[DFT (PBEsol)] LuSe2 [Pmmn]: longest distance from Lu to its first shell of neighbours = 2.963 Å
[r2SCAN meta-GGA] LuCu2Si [Cmcm, no. 63]: longest distance from Lu to its first shell of neighbours = 3.101 Å
[r2SCAN meta-GGA] Lu6O3N2 [C2/m, no. 12], -1.5% (100) biaxial strain: longest distance from Lu to its first shell of neighbours = 2.369 Å, strain normal to the (100) plane = 0.970 %
[r2SCAN meta-GGA] Lu2Mo2C3 [C2/m, no. 12], +0.75% (001) biaxial strain: longest distance from Lu to its first shell of neighbours = 2.545 Å, strain normal to the (001) plane = -0.494 %
[r2SCAN meta-GGA] LuFeGe2 [Cmcm, no. 63], -4.5% (001) biaxial strain: longest distance from Lu to its first shell of neighbours = 3.418 Å, strain normal to the (001) plane = 6.718 %